Simulation summary

Q: What does r2SCAN give for In2SnTi5O2 (I4/mmm) (remark: doubtful: the cell and its end members may not have kept one structure)?
A: The E_mix (ref. Ti3InO and Sn3InO, both Pm-3m) is 10.98 meV atom⁻¹.